crystal  system  functional  remark  result
wurtzite AlN with B on 16.7% of the cation sites  stress-free, one quasi-random Al40B8N48 cell  DFT (LDA)  not checked against measurements  lattice constant a 3.002 angstrom; cell parameter c 4.812 angstrom
wurtzite GaN with 8.33% Fe on the cation sublattice  cell and ions relaxed to zero stress, single Ga44Fe4N48 SQS cell  hybrid DFT (HSE06)  not checked against measurements  lattice constant a 3.190 angstrom; cell parameter c 5.180 angstrom
lanthanum- and silicon-doped Pca2_1 HfO2 with the two dopants on 6.25% and 3.12% of the cation sites respectively and 1.56% of the O sites vacant for charge compensation  cell and ions relaxed to zero stress, single Hf29La2SiO63 SQS cell  DFT (r2SCAN)  not checked against measurements; a more distorted form of the stress-free polar phase is lower  lattice constant a 5.287 angstrom; lattice constant b 5.073 angstrom; cell parameter c 5.101 angstrom
layered hexagonal GaN doped with 33.3 cat% Y, held flat  pinned to the wurtzite polymorph's (0001) surface mesh, biaxial in-plane strain of 0%, cation disorder from a single Ga32Y16N48 SQS  DFT-PBEsol  not checked against measurements  lattice constant a 3.397 angstrom; cell parameter c 5.147 angstrom
rutile cell of 8 TiO2 formula units with 2 Ti replaced with Sc and 1 O atom removed  lowest-energy ordering sampled, (110) thin film, biaxial misfit strain of +2%, Imm2 structure, undistorted rutile axes labeled so that a ≤ b  DFT (LDA)  not checked against measurements; for one orientation of the dopants  a 4.611 angstrom; lattice parameter b 4.611 angstrom; unit-cell edge length c 3.085 angstrom; Vf.u. 32.78 Å3; max(abs(α − 90°), abs(β − 90°), abs(γ − 90°)) 1.4 deg
Mg-Zr codoped zincblende GaN with 4.17% and 4.17% of the cations replaced, respectively  cell and ions relaxed to zero stress, single Ga44Mg2Zr2N48 SQS cell  DFT (r2SCAN)  not checked against measurements  lattice constant a 4.528 angstrom
wurtzite AlN alloyed with Mg and V at 4.17% and 2.08% of the cation sites, respectively  cell and ions relaxed to zero stress, single Al45Mg2VN48 SQS cell  DFT-PBEsol  not checked against measurements  lattice constant a 3.126 angstrom; cell parameter c 4.989 angstrom
polar orthorhombic (Pca21) ZrO2 with In on 3.12% of the cation sites and Ta on 3.12% of the cation sites  cell and ions relaxed to zero stress, single Zr30InTaO64 SQS cell  hybrid DFT (HSE06)  not checked against measurements  lattice constant a 5.269 angstrom; lattice constant b 5.054 angstrom; cell parameter c 5.082 angstrom